HSE06 ΔSCF on r²SCAN geometries run on glassy InGaZnO₄, O atom (of a hydroxyl; neighbours Zn at 2.04 Å (which has 3 O), Ga at 2.06 Å (5 O), Ga at 2.20 Å (5 O); H at 0.977 Å; 0.98 Å from the defect) at interstitial H (charge -1; as a hydroxyl; nearest metals Ga at 2.2 Å, Zn at 2.4 Å, Ga at 2.4 Å, In at 2.9 Å and Ga at 3.0 Å) (remark: a learned potential made the glass; metals trap two of the electrons, and in HSE06 such forms are almost never as stable as charge +1; includes a lasting rearrangement of the glass; without the cell's charged background, about 0.2 eV higher per unit of positive charge) finished: O 1s core-level binding energy shift relative to the O average in the defect-free film = 0.85 eV
r²SCAN ΔSCF on HSE06 geometries run on a-HfO₂-coated a-In₂O₃, O atom (bonded to 1 H at 0.97 Å and 2 In at 2.17 to 2.18 Å; bonded to the added H; 5.6 Å into the amorphous In2O3 from the interface) at an O vacancy with added 2 H (charge +4; 2.1 Å into the amorphous In2O3 from the interface) in a stack (remark: atoms' shifts narrowly missed their lab check; one small model of the interface; the passivant doesn't stay bonded at the defect) finished: defect-induced shift in the O 1s binding energy of the same atom = 3.00 eV
r²SCAN ΔSCF on HSE06+D3(BJ) geometries run on Al₂O₃ (amorphous) on (001) SnO, O atom (bonded to 2 Al at 1.69 to 1.74 Å with an angle of 143°; 2.0 Å into the amorphous Al2O3 from the interface) in a stack (remark: atoms' shifts narrowly missed their lab check; one small model of the interface; includes this model's interface dipole) finished: core-level shift (CLS) of O 1s from its mean binding energy at interior sites of the SnO = -0.03 eV
r²SCAN ΔSCF on HSE06 geometries run on SiO₂ on (110)-oriented Si, O atom (bonded to 2 Si at 1.64 to 1.67 Å with an angle of 120°; 1.5 Å from the defect's centre; 0.2 Å into the Si from the interface) at a Si vacancy (charge -1; spin moment 1 μB; 1.0 Å into the Si from the interface) in a stack (remark: atoms' shifts narrowly missed their lab check; one small model of the interface; the mean of any spin-split line) finished: defect-induced shift in the O 1s binding energy of the same atom = -0.33 eV
r²SCAN ΔSCF run on amorphous In-Ga-Zn-O (In:Ga:Zn = 4:1:1), O atom (neighbours Ga at 1.86 Å (which has 4 O), Zn at 2.03 Å (4 O), Zn at 2.07 Å (4 O), In at 2.30 Å (4 O); 2.62 Å from the defect) at an O vacancy (charge 0; the missing O was bonded to 1 In, 1 Ga and 2 Zn; nearest metals Ga at 1.6 Å, In at 1.7 Å, Zn at 2.4 Å, Zn at 2.5 Å and Zn at 3.5 Å) (remark: not checked against measurements; a learned potential made the glass) finished: O 1s core-level binding energy shift relative to the O average in the defect-free film = 0.41 eV
RPBE ΔSCF on r²SCAN+rVV10 geometries run on bare Cu(111), O atom (in MoO2; bonded to Mo, and to Cu of the surface) of the adsorbed product of the step MoO2Cl* → MoO2* + Cl* (earlier: MoO2Cl2 dissociates at its bond to Cl), coverage 1.14 per nm² (remark: not checked against measurements; the product may have lower forms) finished: ΔBE(O 1s) vs. O bonded to Mo in MoO₂Cl₂(g) (adsorbate-free surface work function Φ added) = -4.11 eV
LAK ΔSCF on r²SCAN geometries run on glassy Ga₂O₃, O atom (neighbours Ga at 1.87 Å (which has 4 O), Ga at 1.90 Å (4 O), Ga at 1.92 Å (4 O); 2.81 Å from the defect) at an O vacancy (charge 0; the missing O was bonded to 3 Ga; nearest metals Ga at 1.5 Å, Ga at 1.6 Å, Ga at 2.2 Å, Ga at 3.4 Å and Ga at 3.5 Å) (remark: not checked against measurements; a learned potential made the glass) finished: O 1s core-level binding energy shift relative to the O average in the defect-free film = 0.75 eV
r²SCAN ΔSCF on HSE06 geometries run on HfO₂/SiO₂ bilayer on (110) silicon, O atom (bonded to 1 Si at 1.60 Å and 1 Hf at 1.94 Å with an angle of 142°; 3.3 Å from the defect's centre; 1.3 Å into the amorphous SiO2 from the SiO2/HfO2 interface nearest the channel's lower face) at interstitial H (charge -1; 2.3 Å into the amorphous SiO2 from the SiO2/HfO2 interface nearest the channel's lower face) in a stack (remark: atoms' shifts narrowly missed their lab check; one small model of the interface; a bond of the stack has broken) finished: defect-induced shift in the O 1s binding energy of the same atom = -0.14 eV